Ag₃NaO₂ [#72] | a calculation of effective masses (r2SCAN on HSE06's structure, without spin-orbit coupling) | avg. mh*: 1.15 m_0 | electron density-of-states effective mass: 1.08 m_0 | smallest principal value of the conduction-band effective mass tensor: 0.83 m_0 | effective electron mass mn* in the direction of largest mass: 1.21 m_0 | splitting between the lowest and next conduction bands at the conduction band minimum: 1.24 eV | hole density-of-states effective mass: 1.56 m_0
K2Ga2As2O7 [Imm2] | r2SCAN, averaged at 300 K | avg. mh*: 2.20 m_0
InTeI [#14] | r2SCAN, averaged at 300 K | avg. mh*: 1.28 m_0
Cr₃In₅O₁₂ [#199] | r2SCAN+U, averaged at 300 K | avg. mh*: 34.14 m_0
BiI₂Cl [#12] | r2SCAN+D4, averaged at 300 K | avg. mh*: 1.65 m_0
B2SeS [P63mc] | r2SCAN+rVV10, averaged at 300 K | avg. mh*: 0.59 m_0
NbGaPb₂O₆ [#36] | r2SCAN, averaged at 300 K | avg. mh*: 0.66 m_0
TlCu2TaS4 [Ama2] | r2SCAN+rVV10, averaged at 300 K | avg. mh*: 1.47 m_0
V₂ZrK₂O₈ [#147] | r2SCAN, averaged at 300 K | avg. mh*: 11.72 m_0
Sn3O4 [P21/c] | a calculation of effective masses (r2SCAN on HSE06's structure, without spin-orbit coupling) | avg. mh*: 1.43 m_0 | electron density-of-states effective mass: 1.10 m_0 | smallest principal value of the conduction-band effective mass tensor: 0.29 m_0 | effective electron mass mn* in the direction of largest mass: 2.55 m_0 | splitting between the lowest and next conduction bands at the conduction band minimum: 0.70 eV | hole density-of-states effective mass: 3.43 m_0
half-Heusler IrZrAs [#216] | r2SCAN+rVV10, averaged at 300 K | avg. mh*: 0.50 m_0
BaAg₂SiSe₄ [#23] | r2SCAN, averaged at 300 K | avg. mh*: 0.39 m_0
BiCl3 [Pnnm] | r2SCAN+D4, averaged at 300 K | avg. mh*: 1.38 m_0
Tl₂O [#166] | a calculation of effective masses (r2SCAN on HSE06+D3's structure, without spin-orbit coupling) | avg. mh*: 0.42 m_0 | electron density-of-states effective mass: 0.80 m_0 | smallest principal value of the conduction-band effective mass tensor: 0.15 m_0 | effective electron mass mn* in the direction of largest mass: 0.20 m_0 | splitting between the lowest and next conduction bands at the conduction band minimum: 0.24 eV | hole density-of-states effective mass: 4.67 m_0
TlOBr [#12] | r2SCAN+rVV10, averaged at 300 K | avg. mh*: 3.433 m_0
InZn₂SbO₆ [#146] | r2SCAN, averaged at 300 K | avg. mh*: 4.15 m_0
Zr₂N₂Se [#194] | r2SCAN, averaged at 300 K | avg. mh*: 0.49 m_0
BaPb2S3 [Cmcm] | r2SCAN+rVV10, averaged at 300 K | avg. mh*: 0.31 m_0
Zn₂SrP₂ [#164] | r2SCAN+rVV10, without spin-orbit coupling, averaged at 300 K | avg. mh*: 0.36 m_0
SnAlNaS₄ [#82] | r2SCAN+rVV10, averaged at 300 K | avg. mh*: 3.66 m_0
Cd₂SbI [#92] | r2SCAN+rVV10, averaged at 300 K | avg. mh*: 0.78 m_0
AgGaTeSe [Pna21] | r2SCAN+rVV10, averaged at 300 K | avg. mh*: 0.86 m_0
Cs2AgBiCl6 double perovskite [Fm-3m] | r2SCAN, averaged at 300 K | avg. mh*: 0.49 m_0
MnRbSb [#129] | r2SCAN, averaged at 300 K | avg. mh*: 0.93 m_0
MnNaIO₆ [#149] | r2SCAN+U, averaged at 300 K | avg. mh*: 6.13 m_0
SnMgCs₂H₆ [#225] | a calculation of effective masses (r2SCAN on HSE06's structure, without spin-orbit coupling) | avg. mh*: 0.46 m_0 | electron density-of-states effective mass: 0.88 m_0 | smallest principal value of the conduction-band effective mass tensor: 0.35 m_0 | effective electron mass mn* in the direction of largest mass: 0.35 m_0 | splitting between the lowest and next conduction bands at the conduction band minimum: 2.94 eV | hole density-of-states effective mass: 2.73 m_0
CdI2-type SiS2 [P-3m1] | r2SCAN+rVV10, averaged at 300 K | avg. mh*: 0.59 m_0
Be₂ZnI₄Br₂ [#122] | r2SCAN+rVV10, averaged at 300 K | avg. mh*: 3.60 m_0
CaTlI₃ [#63] | r2SCAN, averaged at 300 K | avg. mh*: 1.68 m_0
FeLaO₄ [#141] | r2SCAN+U, averaged at 300 K | avg. mh*: 1.32 m_0
HgBiO₂I [#99] | r2SCAN, averaged at 300 K | avg. mh*: 1.32 m_0
CrSeCl [#51] | r2SCAN+rVV10, averaged at 300 K | avg. mh*: 0.26 m_0